K4TlPu3Se8 [R-3m] by r2SCAN+rVV10 → E_f -1.6 eV per atom
Br6Cs2FePb [Immm] by r2SCAN+U+rVV10 shifted to the HSE06 gap → n(0) 1.98, ε∞ 3.94, index of refraction at 589 nm 2.07, V-number 15, photon energy at which the direct absorption coefficient reaches 1 μm⁻¹ 3.38 eV, calculated energy difference ΔE (absorption onset minus band gap) 0.12 eV
Al5Mg2Pt3 [Cmc2_1] by DFT (r2SCAN) → reflectivity at 450 nm 58 %, reflectivity at 550 nm 66 %, reflectivity at 633 nm 66 %, reflectivity at 650 nm 67 %
BrGeLaMg [R-3m] by r2SCAN+SOC → hole-band spin splitting 0.00 meV, k-linear spin-splitting coefficient of the valence band 0.00 eV Å, SOC-induced conduction-band spin splitting 0.00 meV, conduction-band spin-splitting coefficient α 0.00 eV Å
Bi2CdO6 [P321] by DFT (r2SCAN) → hydrostatic pressure coefficient of the energy gap 23.6 meV/GPa, calculated volume deformation potential of the band gap aV -2.82 eV, calculated direct band gap deformation potential ∂Eg,dir/∂ln V -3.24 eV, bulk modulus −V(∂P/∂V) 120 GPa
Gd2Co17 [R-3m] by DFT (r2SCAN) → Fermi-level density of states 0.85 per eV per atom
AuInPt2 [P4/mmm] by DFT (r2SCAN) → intraband plasma frequency 3.33 eV, Fermi velocity vF (rms) 6.27 ×10⁵ m/s, interconnect figure of merit ρλ 29.3 ×10⁻¹⁶ Ω m², lowest plasma frequency ωp 3.10 eV, maximum plasma energy ħω_p 3.74 eV, ρλ product along the best axis 26.1 ×10⁻¹⁶ Ω m²
Ga4Pd3SiSr2 [P-4m2] by DFT (r2SCAN) → real dielectric function ε1(633 nm) -8.8, imaginary part of the dielectric function at 633 nm 16
C12H4F4I2N2 [P-1] by r2SCAN+SOC → hole-band spin splitting 0.00 meV, k-linear spin-splitting coefficient of the valence band 0.00 eV Å, SOC-induced conduction-band spin splitting 0.00 meV, conduction-band spin-splitting coefficient α 0.00 eV Å
NiPt2Y2 [Immm] by DFT (r2SCAN) → magnetization 0.048 T, spin polarization at the Fermi level -6 %
AgBr5K2Pb [Cmc2_1] by r2SCAN+rVV10 → electric field gradient Vzz at Ag 10.1 ×10²¹ V/m², ηQ(Ag) 0.44, electric field gradient Vzz at Pb -5.67 ×10²¹ V/m², ηQ(Pb) 0.79
Ca5Mg6 [C2/m] by DFT (r2SCAN) → Fermi-level density of states 0.64 per eV per atom
Br25NaTc12 [P-1] by r2SCAN+SOC → hole-band spin splitting 0.00 meV, k-linear spin-splitting coefficient of the valence band 0.00 eV Å, SOC-induced conduction-band spin splitting 0.00 meV, conduction-band spin-splitting coefficient α 0.00 eV Å
Au2SrY2 [P4/mbm] by DFT (r2SCAN) → volume-normalised absorption cross-section of a small spherical particle in water over 400–700 nm 36 μm²/μm³, volume-normalised absorption cross-section of a small spherical particle in water over 700–1350 nm 5.8 μm²/μm³
CsO8P2Pu [P-3] by r2SCAN+U → average QTAIM charge of Cs 0.93 e, average QTAIM charge of Pu 2.81 e, average QTAIM charge of P 3.86 e, average QTAIM charge of O -1.43 e
AlV8W3 [R3m] by DFT (r2SCAN) → shear modulus 73.8 GPa, modulus of elasticity in tension 199 GPa, Poisson's ratio 0.35, ρ_calc 9.75 g cm⁻³, bulk modulus −V(∂P/∂V) 217 GPa, universal elastic anisotropy (AU) 0.12
Mg2PdIn2 [I41/amd] by DFT (r2SCAN) → number of electrons in occupied 4d states per Pd atom 9.5, centre of gravity of the occupied Pd 4d states with respect to the Fermi energy -3.46 eV, number of electrons in occupied 5s states per In atom 1.4, centre of gravity of the occupied In 5s states with respect to the Fermi energy -5.53 eV, number of electrons in occupied 5p states per In atom 2.6, centre of gravity of the occupied In 5p states with respect to the Fermi energy -2.80 eV
Eu2NpO6Sr [C2/m], 151Eu Mössbauer effect by DFT (r2SCAN) → Eu Mössbauer isomer shift with respect to EuF3 -6.3 mm/s
AgLa2Mg [P4/mmm] by DFT (r2SCAN) → imaginary dielectric function ε2 (interband only) at 3 eV 9.4, imaginary dielectric function ε2 (interband only) at 5 eV 3.9
As4Ni4V3 [Pm] by DFT (r2SCAN) → nearest-neighbour Ni–As distance 2.28 Å, nearest-neighbour V–As distance 2.44 Å
AsO12Sc6 [R-3] by DFT (r2SCAN) → Fermi-level density of states 0.40 per eV per atom
MnPdPt2 [I4/mmm] by DFT (r2SCAN) → largest magnetic moment from the spin density integrated over an atomic sphere 4.07 μ_B
Nd3Zn11 [Immm] by DFT (r2SCAN) → spectral extent of optical hyperbolicity 0.00 eV, average interband dielectric loss factor ε″ over the 800–2500 nm band 44
Bi2O6Zn [P-31m] by r2SCAN+SOC → hole-band spin splitting 0.00 meV, k-linear spin-splitting coefficient of the valence band 0.00 eV Å, SOC-induced conduction-band spin splitting 0.00 meV, conduction-band spin-splitting coefficient α 0.00 eV Å